First-principles data

- reaction Ru(cymene)(chd)* → Ru(chd)* + cymene* on Ru(10-15) precovered with 5.9 O per nm², 1.69 nm² cell, chd: 1,3-cyclohexadiene, cymene: p-cymene: harmonic transition-state theory on RPBE//rev-vdW-DF2 (remark: the barrier may be far too high, as the path may not begin at the reactant's lowest pose; the layer rearranges into a higher form than its reference, and a lower one may exist; the search may have missed a lower arrangement of the layer; the path may rise further; only an estimate, as no saddle converged; may be too fast, as any rise to the separated fragments isn't counted) decadic logarithm of the reactive sticking coefficient at 300 °C in the absence of blocking by the layer -17.3
- decomposition of surface-bound (CH3)2NNH2 to surface-bound CH3N(CH2)NH2 and H on Mo(110) with 5.3 coadsorbed Br atoms per nm², 1.12 nm² cell: harmonic transition-state theory on rev-vdW-DF2 (remark: this method missed its lab check on clean surfaces' barriers; any barrier to entering the layer is left out; may be too fast, as any rise to the separated fragments isn't counted) decadic logarithm of the reactive sticking coefficient at 300 °C in the absence of blocking by the layer -0.3